Calculated properties

* isolated slab with 8 metal-atom layers built from bulk P42/nmc Hf<sub>0.5</sub>Zr<sub>0.5</sub>O<sub>2</sub> in the (112) orientation, indexed on a 3.6 × 3.6 × 5.2 Å cell, Hf and Zr in alternate planes, with 4 H2O taken up on each face per 37 Å² cell: r2SCAN+rVV10 (remark: not checked against measurements) parent-crystal ΔE vs. bulk monoclinic (P21/c) 94.9 meV per cation
* amorphous Ga2O3, O atom (bonded to 3 Ga; 3.57 Å from the defect) at interstitial H (charge -1; as H on metal; nearest metals Ga at 1.5 Å, Ga at 2.3 Å, Ga at 3.0 Å, Ga at 3.4 Å and Ga at 3.5 Å): r2SCAN (remark: such values missed their lab check; a learned potential made the glass; usually not the lowest form at this charge; includes a lasting rearrangement of the glass) nuclear quadrupole coupling constant C_Q of ¹⁷O 5.40 MHz, quadrupolar asymmetry parameter η<sub>Q</sub> 0.75
* a free-standing (100) film of 6 cation layers cut from antipolar orthorhombic (Pbca) ZrO2, indexed on a 10.1 × 5.3 × 5.1 Å cell, with 1 × (O replaced by NH) on each face per 27 Å² cell: r2SCAN+rVV10 (remark: not checked against measurements) mean d(M–NH) for surface NH bonded to 2 cations 2.16 Å, ⟨q<sub>Bader</sub>⟩ of μ_2-NH at the surface -1.17 e, average bond length of 2-fold coordinated surface O 2.04 Å, Bader partial charge averaged over surface oxygen atoms bridging 2 cations -1.28 e, average bond length of 3-fold coordinated surface O 2.12 Å, Bader partial charge averaged over surface oxygen atoms bridging 3 cations -1.34 e
* the reaction BH2N(CH3)2* → BHN(CH3)2* + H* on Mo(110): r2SCAN+rVV10//rev-vdW-DF2 (remark: not checked against measurements) reaction energy at infinite separation of the adsorbed species -0.03 eV
* V⁺ production in the gas phase through e⁻ + VO → V⁺ + O + 2e⁻: CCSD(T)//ωB97X-D3(BJ) (remark: not checked against measurements; a large triples correction) E<sub>th</sub> (thermochemical, 0 K) 13.35 eV
* clean Si(001)-(2×1), reaction GeH4(g) → GeH3* + H* (dissociative adsorption; GeH3 goes to the C atom and H to the Si atom) at the two atoms of one dimer (bare Si and bare C), 2.36 nm² cell: transition-state theory on RPBE//r2SCAN+rVV10 (remark: r2SCAN+rVV10 missed its lab check on barriers) log10 of the reaction rate per free site in s⁻¹ from the gas at 1 Torr and 400 °C -0.9, log10 of the reaction rate per free site in s⁻¹ from the gas at 1 Torr and 600 °C -0.1, log10 of the reaction rate per free site in s⁻¹ from the gas at 1 Torr and 800 °C 0.5, log10 of the reaction rate per free site in s⁻¹ from the gas at 1 Torr and 1000 °C 0.9
* a-Si<sub>3</sub>N<sub>4</sub> surface bearing 4.3 NH<sub>2</sub> groups and 4.3 NH groups per nm², reaction N-H* + Ru(acac)3 → N-Ru(acac)2* + Hacac (Ru(acac)3 = tris(acetylacetonato)ruthenium), 2.33 nm² cell: HSE06-D3(BJ)//r2SCAN+rVV10 (remark: not checked against measurements; its edge-sharing tetrahedra may be unusually reactive; one patch of a glass that a learned potential made; the slab has a lower form) reaction energy from the separated reactants to the adsorbed products -0.14 eV, ΔE<sub>rxn</sub> (separated reactants → separated products) 0.57 eV, ΔE<sub>r</sub> for non-interacting reactants going to non-interacting products, with the surface annealed -0.25 eV, energy cost of desorbing the volatile by-product 0.71 eV
* wurtzite GaN with Zn on 16.7% of the cation sites and Si on 16.7% of the cation sites, (0001) film at 0% biaxial strain, one quasi-random Ga32Zn8Si8N48 cell: r2SCAN+rVV10 (remark: not checked against measurements) longitudinal acoustic velocity along c (open circuit) 8.35 km/s
* amorphous SiO2 with 4.1 OH per nm², C atom (in C11H24HfN3; bonded to 3 H and N; one of 6 alike) of reacted HfCp(NMe2)3 (turned into C11H24HfN3 (with H from the slab, on O)), coverage 0.69 per nm²: r2SCAN+rVV10 (remark: one small patch, and a learned potential made the glass; the surface is metastable, as it has a lower form; other products may be lower) carbon–hydrogen bond length 1.10 Å, carbon–nitrogen bond length 1.46 Å, height along the surface normal, measured from the adsorbate-free slab's topmost heavy atom 0.2 Å
* reaction 3 Pt(MeCp)(CH3)3(g) + 1/2 Si2Cl6(g) → Pt3Si(s) + 3 cyclo[C(CH2)CHCHCHCH](g) + 9/4 C2H4(g) + 9/2 CH4(g) + 3 HCl(g): ωB97M(2) with measured sublimation enthalpies and rev-vdW-DF2's formation energy of the solid (remark: the same calculation in ωB97M-V missed its lab check) 298 K reaction enthalpy -0.56 eV
* an interstitial N2 molecule in amorphous In-Ga-Zn oxide (In:Ga:Zn = 3:1:2), Fermi level at the conduction band minimum, against N2 gas: DD-PBE0 (remark: a learned potential made the glass; not checked against measurements; without dispersion) site-to-site spread (1σ) in formation energy next to voids for charge state 0 0.72 eV
* fluorinated m-HfO<sub>2</sub>(-111) with 18.3 F/nm², ligand transfer F* + BCl3 → Cl* + BFCl2, which hands Cl to a top Hf atom (originally bonded to 5 F and 3 O; already with 2 Cl in place of as many F; already 2.8 Å from its original site), 1.31 nm² cell: rev-vdW-DF2//r2SCAN+rVV10 (remark: not checked against measurements; other bonds change too; the starting surface has a lower form; the surface is metastable, as it has a lower form) ΔE<sub>rxn</sub> (separated reactants → separated products) -0.17 eV, reaction energy from the separated reactants to the adsorbed products, before desorption -1.02 eV, energy of the desorbed gaseous product relative to its adsorbed state 0.85 eV
* zinc-blende GaSb (F-43m), B on Ga's site, neutral, 1e20 defects/cm³: r2SCAN + T-matrix and Boltzmann transport (remark: this method missed its lab check) lattice contribution to the thermal conductivity at 200 K 37.1 W/m-K, lattice contribution to the thermal conductivity at 400 K 19.7 W/m-K, lattice contribution to the thermal conductivity at 600 K 12.9 W/m-K
* orthorhombic IrSi (iridium monosilicide) (Pnma, orthorhombic), (100)-oriented surface, outer planes as cut: Ir2/Si/Si/Ir2 at depths of 0.0/1.0/1.8/2.8 Å, axes: 5.6 × 3.3 × 6.3 Å: r2SCAN+rVV10//rev-vdW-DF2 (remark: not checked against measurements) surface energy σ (at mid-range chemical potentials) 3.6 J m⁻²
* polar Pca2₁ phase of HfO<sub>2</sub> with 12.5 cat.% Gd and 12.5 cat.% Ta, stress-free, one quasi-random Hf24Gd4Ta4O64 cell, single domain, axis 1 the long one and 3 along the polarization as counted from fluorite: r2SCAN (remark: not checked against measurements) elastic stiffness C<sub>44</sub> 88 GPa, elastic stiffness C<sub>55</sub> 78 GPa, elastic stiffness C<sub>66</sub> 122 GPa
* Ta2 cluster on defective freestanding 1L-MoS<sub>2</sub>, with 1 of every 16 top-face S atoms missing, lowest heaped or upright form: r2SCAN+rVV10 minimum Ta–Ta distance within the cluster 2.39 Å, shortest bond length to surface S 2.31 Å, total Bader charge of the cluster 1.21 e, μ<sub>spin</sub>(cluster), Hirshfeld 1.8 μ_B, cluster–support adhesion energy, E<sub>adh</sub> (gas-phase cluster fixed in the adsorbed geometry as reference, positive for binding) 3.41 eV
* wurtzite-structure GaN with 8.33% of its cation sites occupied by Fe, stress-free, one quasi-random Ga44Fe4N48 cell, single domain: PBEsol (remark: not checked against measurements; the gap is narrow, which makes responses unsure) piezoelectric stress constant e33 0.75 C/m², piezoelectric stress constant e31 -0.42 C/m², piezoelectric stress constant e15 -0.26 C/m², effective thin-film piezoelectric coefficient e<sub>31</sub>,f -0.62 C/m²
* Br overlayer of adatoms on Si-terminated NbSi<sub>2</sub>(10-12), 1.53 nm² cell: RPBE//rev-vdW-DF2 (remark: not checked against measurements; the surface itself rearranges; may be far too high, as forms that rebuild the surface were set aside) adsorbate formation energy averaged over the layer, 10.4 nm⁻², with the chemical potential set by Br<sub>2</sub>(g) -0.80 eV
* wurtzite Al<sub>0.75</sub>Sc<sub>0.25</sub>N in which Si replaces 4.17% of the cations and C replaces 4.17% of the anions, stress-free, one quasi-random Al34Sc12Si2C2N46 cell, single domain: PBEsol (remark: the same calculation in r2SCAN+rVV10 missed its lab check) d<sub>33</sub> 20.2 pm/V, d<sub>31</sub> -7.2 pm/V, d<sub>15</sub> -2.6 pm/V, piezoelectric strain coefficient d33,f of a laterally clamped film, along c 11.70 pm/V
* cubic Ag (elemental silver) (Fm-3m, cubic), indium at a substitutional site (In<sub>Ag</sub>), 108-site supercell: r2SCAN In Bader charge 0.47 e, shortest In-Ag interatomic distance 2.93 Å, In off-site displacement 0.00 Å, number of atoms in the first coordination shell around In 12, defect relaxation volume 3.2 Å³, isotropic part of the elastic dipole tensor 2.1 eV
* the reaction SiH2I2* → SiH2I* + I* on Cu(111): rev-vdW-DF2 (remark: not checked against measurements; an adsorbate has partly split) reaction energy at infinite separation of the adsorbed species -0.06 eV
* Si substituting for Al at the NiAl(110)/Ta-terminated WC-type TaN(0001) coincidence interface, one solute atom per 1.51 nm², matched at 13:20 surface cells, rotated by 16.1°, TaN strained by 1.5% and -0.6%: RPBE (remark: not checked against measurements; an idealized interface, with no sites tried inside the TaN) energy change on moving the solute from a substitutional site in bulk NiAl to the most stable segregation site -0.74 eV
* amorphous form of InGaZnO<sub>4</sub>, O atom (bonded to 3 Ga at 1.85 to 1.90 Å), defect-free, quenched sample 2: HSE06 on r2SCAN geometries (remark: such values missed their lab check; a learned potential made the glass) nuclear quadrupole coupling constant C_Q of ¹⁷O 4.23 MHz
* near-interface trivalent silicon (two Si back bonds, one O back bond), SiO<sub>2</sub> on Si(001), 1.2 Å into the Si from interface 1, total charge 0, reaction: Si• + HF → Si-F + H: HSE06 (remark: one path at one site in one model; the released atom ends up bonded, not free; not checked against measurements) relative energy of the initial state (zero: separated neutral dangling bond and HF gas molecule) -0.18 eV, relative energy of the transition state (zero: separated neutral dangling bond and HF gas molecule) 0.73 eV, ΔE<sub>FS</sub> vs. DB⁰ + HF(g) -1.14 eV, ΔE of reaction, isolated reactants to isolated products -0.25 eV
* bare bixbyite In2O3(111), reaction In* + 3 HCl(g) + 2 PMe3(g) → In vacancy holding 3 H + InCl3(PMe3)2(g) at a top In atom (originally bonded to 5 O), 1.78 nm² cell: ωB97M-V//r2SCAN+rVV10 (remark: not checked against measurements) ΔE<sub>rxn</sub> per atom removed (overall reaction) -3.79 eV
* gaseous Hf(SiH3)4, name: tetrakis(silyl)hafnium: ωB97M-V//ωB97X-D3(BJ) (remark: not checked against measurements) first vertical ionization energy 9.03 eV, IP_ad (cation rearranges during geometry optimization) 6.87 eV, EA_vert 2.02 eV, adiabatic electron affinity (AEA) 2.30 eV, vertical detachment energy (VDE) of the anion 2.49 eV
* monoclinic (P21/c) HfO2 with Nd on 6.25% of the cation sites and compensating vacancies on 1.56% of the O sites, clamped to the polar phase's (001) plane at +2% biaxial strain, in its own lowest orientation, one quasi-random Hf30Nd2O63 cell: r2SCAN+rVV10 mean q<sub>B</sub>(Nd) 2.20 e, mean q<sub>B</sub>(Hf) 2.72 e, mean q<sub>B</sub>(O) -1.36 e
* ZnEt2 adsorbed on diamond(100)-(2×1), with one H on each dimer atom, coverage 0.99 per nm², intact: r2SCAN+rVV10 net atoms-in-molecules (Bader) charge on the adsorbate -0.01 e, adsorbate-induced shift of the vacuum level 0.01 eV
* gaseous WOCl4(NCMe), name: (acetonitrile)tetrachlorooxotungsten: r2SCAN-D4//ωB97X-D3(BJ) (remark: not checked against measurements) first vertical ionization energy 9.74 eV, adiabatic ionisation energy 9.36 eV, EA_vert 2.49 eV, electron affinity (adiabatic, anion in loosely held pieces) 3.12 eV, vertical detachment energy (VDE) of the anion as a loosely bound fragment complex 3.94 eV
* thin melt-quenched MoO<sub>2</sub> liner on bcc Mo(211), layer of 41 atoms per nm², mean of 2 samples, 146 Å² surface cell: r2SCAN (remark: a learned potential made the layer) mean Mo–Mo bond distance between adsorbed atoms and the substrate 2.96 Å, average Mo-O bonding distance, added atoms to substrate atoms 2.11 Å
* MgO (magnesia), hydrogen substituting for oxygen (H<sub>O</sub>), charge +1, no free-carrier scattering, 1e20 defects/cm³: PBEsol (partly with r2SCAN force constants) + T-matrix and Boltzmann transport (remark: the same calculation in r2SCAN missed its lab check on dopants that give free carriers; the defect's scattering is probably a little low) κ<sub>ph</sub> at 300 K for a 20 nm phonon-boundary scattering length 18.3 W/m-K, κ<sub>ph</sub> at 300 K for a 100 nm phonon-boundary scattering length 29.7 W/m-K, κ<sub>ph</sub> at 300 K for a 1000 nm phonon-boundary scattering length 40.2 W/m-K
* protolytic elimination of HCl from SnCl<sub>4</sub> + CH<sub>3</sub>OH to form Sn(CH<sub>3</sub>O)Cl<sub>3</sub> in the gas phase: CCSD(T)//ωB97X-D3(BJ) enthalpy change of the reaction at 298 K 44.5 kJ mol⁻¹